{"compound": "SiO2-covered Si(111) (model #2)", "system": "model's 2 Si atoms bonded to three Si and one H in the Si in a stack", "method": "PBEsol on HSE06 geometries", "remark": "atoms' shifts narrowly missed their lab check; one small model of the interface; the frozen core made Si's shifts 12% too large in test molecules", "mean initial-state Si 2p binding-energy shift (relative to the mean line inside the Si) [eV]": -0.24, "lowest initial-state Si 2p binding-energy shift (relative to the mean line inside the Si) [eV]": -0.30, "highest initial-state Si 2p binding-energy shift (relative to the mean line inside the Si) [eV]": -0.18}